| crystal | symmetry | system | method | volume [Å^3/atom] |
|---|---|---|---|---|
| Na2LiTe3 | Cmcm | - | PBEsol+D3(BJ) | 27.2 |
| Cd4SSe2Te | Pm | -0.75% uniaxial strain along [010] | PBE | 30.3 |
| Au4In7Bi | Amm2 | - | PBE | 25.4 |
| Ga5AlSbAs5 | Pm | - | PET-OMat-S (machine-learned potential) | 24.8 |
| NbWAl10 | P312 | +1.5% biaxial strain in the (0001) plane | PBE | 16.3 |
| Fe4PtNi3 | C2/m | -1% biaxial strain in the (001) plane | PET-OMat-S (machine-learned potential) | 11.8 |
| In2CrO6 | P-31m | -1.5% uniaxial strain along [0001] | PBEsol | 11.1 |
| AuAg2CuIn12 | Pmm2 | at 1 GPa | r2SCAN | 24.0 |